Computed values

A sheet of Zn2PBr (two layers, turned 180°, Br over Zn) was studied in PBE+D3(BJ), where its unit-cell parameter a equals 3.980 angstrom, its average nearest-neighbor distance equals 2.363 angstrom, its z_max − z_min of the atomic positions equals 10.45 angstrom and its centre-to-centre interlayer spacing equals 6.820 angstrom.
Within PBEsol, CdHgZn2S4 (No. 156) (2 + 2 superlattice) is found to have an E_f of -0.6 eV atom⁻¹.